Calculated properties

SiO₂ on the Si₃N₄ substrate, added Se atom (bonded to 2 Si at 2.19 to 2.23 Å with an angle of 98°; 5.6 Å into the amorphous Si3N4 from the interface) at an N dangling bond (backed by two Si) with Se in place of the N (charge 0; 5.6 Å into the amorphous Si3N4 from the interface) in a stack by HSE (remark: one small model of the interface) -> q_Se (IAO, ground state) -0.24 e